Computed values

RuZr2Ge2 (space group P4/mbm), ε_[110] = +0.5%, uniaxial / r2SCAN+SOC / volume 17.5 Å³/atom
CoSr2B2O6 (space group C2/m) / PET-OMat-S (machine-learned potential) / volume 11.8 Å³/atom